First-principles data

TPSS predicts that NiCo3Si8 (Cmmm) (-1.6% biaxial strain in the (001) plane) has a DOS within ~0.4 eV of E_F of 0.269 states/eV per atom. LDA gives Al7N3As3Sb (Imm2) a DOS within ~0.4 eV of E_F of 0.127 states/eV per atom. r²SCAN predicts that Pd6PbSb (Cm) has a DOS within ~0.4 eV of E_F of 0.427 states/eV per atom and an energy relative to the ordered P4/mmm structure of -0.416 meV atom⁻¹. optB88-vdW predicts that Sr2CaRhS6 (P21/c) has a DOS within ~0.4 eV of E_F of 0.631 states/eV per atom. r²SCAN predicts that TiNi4Zn2Ge (P4/mmm) (P4/mmm order with 100% unlike pairs) has a DOS within ~0.4 eV of E_F of 0.628 states/eV per atom. GGA-PBEsol predicts that Co2PdPtNi8 (C2/m) has a DOS within ~0.4 eV of E_F of 1.374 states/eV per atom, an electron spin polarization in an energy window around E_F of -66.32 % and a largest local magnetic moment (spin contribution) of 1.807 μ_B. WC gives TaAu6Ni (P4/mmm) a DOS within ~0.4 eV of E_F of 1.141 states/eV per atom. r²SCAN predicts that CoRh3Cu4Al8 (Imm2) (+1.5% biaxial strain in the (001) plane) has a DOS within ~0.4 eV of E_F of 0.131 states/eV per atom and a mean biaxial stress (tension positive) of 5.368 GPa. GGA-PBEsol gives NiNbGe2 (P4/nmm) (spins ferromagnetic) a DOS within ~0.4 eV of E_F of 0.597 states/eV per atom, an electron spin polarization in an energy window around E_F of -6.39 % and a largest local magnetic moment (spin contribution) of 0.239 μ_B. BEEF-vdW predicts that CoGa2 (Fddd) has a DOS within ~0.4 eV of E_F of 0.634 states/eV per atom. mBEEF gives Ba2CoB2O6 (R-3m) (remark: doubtful: the average over energy may be far from the value at the Fermi level itself, and can even change the other way) a DOS within ~0.4 eV of E_F of 0.256 states/eV per atom. GGA-PBEsol predicts that Lu6Se5 (C2/m) (-1.6% biaxial strain in the (001) plane) has a DOS within ~0.4 eV of E_F of 0.506 states/eV per atom, an energy relative to the unstrained structure of 3.765 meV atom⁻¹ and a mean biaxial stress (tension positive) of -1.496 GPa. HSE06+D3(BJ) gives HfTiV2Se2Te6 (P1) (on the lattice of HfTiZr2Se2Te6) a DOS within ~0.4 eV of E_F of 0.326 states/eV per atom, an electron spin polarization in an energy window around E_F of 26.47 % and a largest local magnetic moment (spin contribution) of 1.914 μ_B. optB88-vdW predicts that hexagonal Mg2Ni (P6222) has a DOS within ~0.4 eV of E_F of 0.491 states/eV per atom. GGA-PBEsol gives Ti8SiC3 (R-3m) a DOS within ~0.4 eV of E_F of 0.703 states/eV per atom. GGA-PBEsol predicts that Pd2AuGa (P42/mmc) has a DOS within ~0.4 eV of E_F of 0.322 states/eV per atom. vdW-DF2 predicts that Sc4ZrO (C2/c) (+1.5% uniaxial strain along [100]) has a DOS within ~0.4 eV of E_F of 1.216 states/eV per atom. r²SCAN gives TiMoSi6C8 (R3m) (at 20 GPa) a DOS within ~0.4 eV of E_F of 0.128 states/eV per atom. r²SCAN predicts that NbWCo10 (P312) (at 1.5 GPa) has a DOS within ~0.4 eV of E_F of 1.009 states/eV per atom, an electron spin polarization in an energy window around E_F of -56.81 % and a largest local magnetic moment (spin contribution) of 1.627 μ_B. vdW-DF gives VSb3S8 (R-3m) (on the lattice of VSb3Se8) a DOS within ~0.4 eV of E_F of 0.376 states/eV per atom, an electron spin polarization in an energy window around E_F of 3.20 % and a largest local magnetic moment (spin contribution) of 1.456 μ_B. GGA-PBEsol predicts that Sn3Si4C5 (P3m1) has a DOS within ~0.4 eV of E_F of 0.244 states/eV per atom. r²SCAN predicts that Zr4HfTaMo2C8 (C2/m) (+1% biaxial strain in the (001) plane) has a DOS within ~0.4 eV of E_F of 0.335 states/eV per atom, an energy relative to the unstrained structure of 4.082 meV atom⁻¹ and a mean biaxial stress (tension positive) of 5.496 GPa. PBEsol+D3(BJ) predicts that AuC4P3 (Ima2) has a DOS within ~0.4 eV of E_F of 0.126 states/eV per atom. LDA gives InSb4Al2N7 (R3m) a DOS within ~0.4 eV of E_F of 0.268 states/eV per atom.